DFT results

Formula; Space group; System; Theory; Remark; Result
O₃PbZr; No. 38; under biaxial strain of +1% in the (001) plane; PBE; -; "longest Pb–X distance (X = first-shell neighbor) 2.692 Å; out-of-plane strain normal to (001) -0.907 %"
Ge₂PbSi; No. 25; -; PBEsol; -; longest Pb–X distance (X = first-shell neighbor) 2.677 Å
CPb₂Si; No. 25; uniaxial strain ∥ [001]: -2.4%; rev-vdW-DF2; -; "longest Pb–X distance (X = first-shell neighbor) 3.180 Å; ⟨ε_⊥⟩ 0.707 %"
AsIPb₂; No. 38; at a pressure of 1 GPa; rev-vdW-DF2; -; "longest Pb–X distance (X = first-shell neighbor) 3.304 Å; (V − V_0)/V_0 -3.553 %"
C₃Ge₂Pb₅; No. 156; at a pressure of 1 GPa; r2SCAN; doubtful; longest Pb–X distance (X = first-shell neighbor) 3.594 Å
BaO₆PbTi₂; No. 25; under biaxial strain of +1.6% in the (010) plane; PBEsol; -; "longest Pb–X distance (X = first-shell neighbor) 2.833 Å; out-of-plane strain normal to (010) -1.034 %"
Pb₇SeTe₆; No. 12; under biaxial strain of -0.8% in the (001) plane; PBEsol; -; "longest Pb–X distance (X = first-shell neighbor) 3.228 Å; out-of-plane strain normal to (001) 0.705 %"
Pb₃Si₂Sn₃; No. 25; at a pressure of 2 GPa; PBEsol; -; "longest Pb–X distance (X = first-shell neighbor) 2.917 Å; (V − V_0)/V_0 -4.152 %"
Pb₃S₂Se; No. 71; uniaxial strain ∥ [100]: +1.5%; PBEsol; -; "longest Pb–X distance (X = first-shell neighbor) 3.048 Å; ⟨ε_⊥⟩ -0.482 %"
Pb4SSe2Te; Pmm2; at 3 GPa; PBEsol; -; "longest Pb–X distance (X = first-shell neighbor) 3.166 Å; (V − V_0)/V_0 -5.503 %"
PbSi5; C2/m; +3% biaxial strain in the (010) plane; PBEsol; -; "longest Pb–X distance (X = first-shell neighbor) 2.708 Å; out-of-plane strain normal to (010) -2.131 %"
Ba₃O₉PbTi₂; No. 38; at a pressure of 16 GPa; PBE; -; "longest Pb–X distance (X = first-shell neighbor) 2.122 Å; (V − V_0)/V_0 -9.414 %"
HfO₆Pb₂Ti; No. 25; under biaxial strain of -1% in the (100) plane; PBEsol; -; "longest Pb–X distance (X = first-shell neighbor) 2.886 Å; out-of-plane strain normal to (100) 0.710 %"